crystal	space group	functional	remark	energy of mixing ΔE_mix (reference states: Sb3Ga3P2As4 and Sb3Al3P2As4, both in space group Cm) [meV/atom]
Sb3Al2GaP2As4	Cm	HSE06+D3(BJ)	doubtful: it includes the strain energy of another functional's geometry	2.388